Calculated properties

Task: estimate the r2SCAN result for Pb3SeO6 in No. 148 (at the lattice parameters of Ba3SeO6).
Answer: m_e* 0.48 m_0

Q: What does HSE06 give for Cs6OSe2 in P-3m1 (at 0.5 GPa)?
A: The m_e* is 0.33 m_0.

Task: estimate the MN12-SX result for Al2SeSCl2 in No. 6 (ε_[010] = +1.2%, uniaxial).
Answer: m_e* 0.41 m_0

Q: What does PBEsol+D3(BJ) give for cubic spinel zinc gallate?
A: The m_e* is 0.23 m_0.

Q: What does HSE06 give for scandium sesquisulfide in No. 70 (+2.4% biaxial strain in (001), no Poisson relaxation) (remark: doubtful)?
A: The m_e* is 0.51 m_0.

Q: What does rev-vdW-DF2 give for ordered W0.25Mo0.75S1.5Se0.5 in No. 44 (applied [001]–[100] shear of +5.4%) (remark: doubtful)?
A: The m_e* is 0.68 m_0.

Q: What does r2SCAN+D3(BJ) give for C3H6Cl6Si3 in No. 2 (at 1 GPa) (remark: doubtful)?
A: The m_e* is 2.33 m_0.

Task: estimate the PBEsol result for SbPS2Se2 in No. 1.
Answer: m_e* 0.28 m_0

Task: estimate the r2SCAN result for ordered AgIn0.5Ga0.5O2 in No. 149.
Answer: m_e* 0.32 m_0

Task: estimate the rVV10 result for C18H8O4 in No. 14.
Answer: m_e* 1.66 m_0

Q: What does r2SCAN+D3(BJ) give for H3Se2 in No. 1 (at 1 GPa)?
A: The m_e* is 0.41 m_0.

Task: estimate the HSE06 result for BaSr2ZnTe4 in No. 10.
Answer: m_e* 0.15 m_0

Q: What does PBEsol give for Ba3In2O6 in I4/mmm (+1.5% uniaxial strain along [100])?
A: The m_e* is 0.31 m_0.

Q: What does LDA give for GaBiTa2O8 in No. 8 (remark: doubtful)?
A: The m_e* is 3.65 m_0.

Task: estimate the PBEsol result for Ga4Al3As7 in No. 5 (C2 chemical order, 62% hetero-pairs).
Answer: m_e* 0.06 m_0

Q: What does LDA give for CdMnS2 in No. 8 ((100)-plane biaxial strain: -1%)?
A: The m_e* is 1.23 m_0.